Q: What does r2SCAN meta-GGA give for CeAl4 in Imma?
A: The largest local moment is 0.86 μ_B, the saturation magnetisation μ_0M_s is 0.00 T, the magnitude of the spin polarization at the Fermi level is 0.00 % and the energy by which FM order is favored over the best competing order is -8 meV per magnetic atom.

Q: What does r2SCAN meta-GGA give for YB2C in Pbam?
A: The ρ is 4.73 g/cm³, the energy relative to the most stable decomposition products is -8 meV/atom, the cohesive energy Ec is 6.64 eV/atom and the density of states at the Fermi energy is 0.20 per eV per atom.